r2SCAN meta-GGA run on MgNb2O4 (#58), (010) face (remark: may be polar) finished: E_surf = 1.97 J/m²
DFT (PBEsol) run on Ir2Cu3 (#166), (0001) face finished: E_surf = 1.77 J/m²
r2SCAN meta-GGA run on BeSiO3 (#9), (111) face finished: E_surf = 1.05 J/m²
r2SCAN meta-GGA run on LiAlAs2 (#29), (211) face finished: E_surf = 0.54 J/m²
r2SCAN meta-GGA run on PaNi3 (P63/mmc), (10-12) surface, no spin finished: E_surf = 1.70 J/m²
r2SCAN meta-GGA run on PbHfO3 (#161), (11-26) face finished: E_surf = 1.18 J/m²
r2SCAN meta-GGA run on Na4F (#166), (01-18) face finished: E_surf = 0.24 J/m²
r2SCAN meta-GGA run on Li2SrGeS4 (I-42m), (100) surface finished: E_surf = 0.50 J/m²
r2SCAN+rVV10 run on Ag2CdSiTe2Se2 (#5), (100) face finished: E_surf = 0.34 J/m²
r2SCAN meta-GGA run on CuAlGeSiAs4 (#82), (116) face finished: E_surf = 0.86 J/m²
r2SCAN meta-GGA run on Na2BiSbSe4 (#8), (010) face finished: E_surf = 0.41 J/m²
r2SCAN meta-GGA run on CsTlBa2V2O8 (#143), (11-21) face (remark: perhaps lowered by a distortion) finished: E_surf = 0.45 J/m²
r2SCAN meta-GGA run on ReRu2Al3Ge2 (P4mm), (110) surface finished: E_surf = 1.85 J/m²
r2SCAN meta-GGA run on CsTlZnSiTe4 (#15), (10-2) face finished: E_surf = 0.15 J/m²
DFT (PBEsol) run on GaHf2TaO8 (#121), (103) face finished: E_surf = 1.39 J/m²
r2SCAN+rVV10 run on CTe2 (Cmce), (001) surface finished: E_surf = 0.16 J/m²
r2SCAN meta-GGA run on Hf2Nb9Tc (#51), (100) face finished: E_surf = 2.20 J/m²
r2SCAN meta-GGA run on LaSbO4 (#14), (100) face finished: E_surf = 0.90 J/m²
r2SCAN+rVV10 run on CsKAs (#127), (221) face finished: E_surf = 0.30 J/m²
r2SCAN+rVV10 run on ordered CdIn3SnAs0.5P4.5 (#5), (40-1) face finished: E_surf = 0.89 J/m²
r2SCAN meta-GGA run on Mn7Ni4Al5 (#215), (210) face finished: E_surf = 1.86 J/m²
r2SCAN meta-GGA run on Ti5Ta7C8 (R3m), (10-17) surface finished: E_surf = 2.95 J/m²
r2SCAN+U run on NiNb2O6 (#14), (11-1) face finished: E_surf = 1.04 J/m²
r2SCAN+rVV10 run on Pd5P8S2 (#14), (100) face finished: E_surf = 0.25 J/m²
r2SCAN meta-GGA run on PtAlSi (#216), (111) face finished: E_surf = 1.28 J/m²
r2SCAN meta-GGA run on B20 PdGa, (110) face finished: E_surf = 1.32 J/m²
r2SCAN+rVV10 run on HfGeSe3 (#62), (001) face finished: E_surf = 0.17 J/m²
r2SCAN+rVV10 run on Y4CoGa3W4O24 (#1), (3-10) face, spin polarisation off (remark: may be polar) finished: E_surf = 1.46 J/m²
r2SCAN meta-GGA run on MgGeP2 (P-4m2), (112) surface finished: E_surf = 0.71 J/m²
r2SCAN meta-GGA run on LaFe6Pt2InSb24 (R-3), (01-12) surface, no spin (remark: may be polar) finished: E_surf = 0.97 J/m²
r2SCAN meta-GGA run on Pb2Re2O9 (#82), (130) face (remark: perhaps lowered by a distortion) finished: E_surf = 0.27 J/m²
r2SCAN meta-GGA run on CsNb3Se3 (#11), (10-1) face finished: E_surf = 0.14 J/m²